Calculated properties

| Formula | Symmetry | System | Functional | Remark | Result | lab value |
|---|---|---|---|---|---|---|
| Ti3Co6Ni2Pt | C2/m, monoclinic | - | PBEsol | - | formation energy per atom -0.4 eV per atom | - |
| Zn4S2SeTe | I-42m | - | PET-MAD-S 1.6 (machine-learned potential) | without LO-TO splitting | top zone-centre optical mode 289 cm^-1 | - |
| hafnium disulfide | Pbca, orthorhombic | - | LDA | doubtful: it includes the strain energy of another functional's geometry | formation energy per atom -1.8 eV per atom | - |
| Cd2GaBiO6 | R3, rhombohedral | in the Cd2AlBiO6 lattice | PBE0+SOC | - | calculated band gap 2.6 eV | - |
| strontium thioaluminate | I422, tetragonal | -1.6% (110) biaxial strain | QSGW | - | calculated lowest direct bandgap 6.007 eV | - |
| NaHClBr | Cm | - | r2SCAN+D3(BJ) | - | ε(0) 7 | - |
| AlZrZn2 | P4/mmm, tetragonal | - | LDA | - | density of states within about 0.2 eV of the Fermi energy 0.468 states/eV per atom; mean Fermi velocity ⟨v_F⟩ 5.852 10⁵ m/s | - |
| Ga2BAlN3P | Pm, monoclinic | - | AFQMC | - | cohesive energy per atom 4.946 eV per atom | - |
| rock-salt cadmium sulfide | - | ε_biax = +3% in the (111) plane, all other strains zero | AM05 | doubtful: the gap is so narrow that the bands may be crossed or inverted | calculated band gap 0.1 eV | unstrained CdS (phase not stated): band gap 2.5 eV (macroscopic crystal) |
| monoclinic arsenic telluride | - | -2% (001) biaxial strain | HSE06+D3 | - | cell parameter a 14.18 Å; lattice parameter b 3.912 Å; c 10.05 Å; theoretical density 6.369 g/cc; mean NN distance 2.677 Å; shortest center-to-vertex distance in the Te coordination polyhedron 2.629 Å | As2Te3 (C2/m): a = 14.4 Å (300 K, on the paper's own axes); unstrained As2Te3 (monoclinic, C2/m): density 6.25 g/cm³ |
| Zn2Al7 | P-31m | - | PBEsol | doubtful | phonon contribution to the basal-plane electrical resistivity at 300 K 3.887 uOhm cm; dimensionless electron–phonon coupling λ_el-ph 0.468 | - |
| CaNi4O8 | R-3m, rhombohedral | - | HSE06 | - | cell volume per atom 12 Å^3/atom | - |
| Ga7P3Bi2Sb2 | R3m, rhombohedral | in the In7P3Bi2Sb2 lattice | MS1 | - | density of states within about 0.4 eV of the Fermi energy 0.153 states/eV per atom | - |
| SnGe4SSe4 | R3m, rhombohedral | -3% [0001] uniaxial strain | r2SCAN | - | calculated lowest direct bandgap 0.507 eV | - |
| C15 ZrCr2 | - | - | PBEsol+DMFT | - | long-time d-shell moment in the paramagnet (maximum over sites) 0.193 μB; largest instantaneous d-shell magnetic moment 2.086 μB; effective mass enhancement 1.260 | - |
| SnSi3C6 | Cm, monoclinic | at 10 GPa | r2SCAN | - | calculated band gap 0.0 eV | - |